Computed values

Q: What does HSE06 give for a vacancy of N in BN [F-43m] (charge 0, spin 1/2, about D2d symmetry, nucleus: B with 3 N at 1.53 to 1.60 Å, with the most spin, mean of 4 alike) (remark: the sign means little, as η is near 1)?
A: The quadrupole coupling eQVzz/h of ¹¹B is 0.80 MHz and the field-gradient asymmetry η is 0.96.